Simulation summary

[WC] TaHf3P (Pm-3m): atomic volume = 21.4 Å³/atom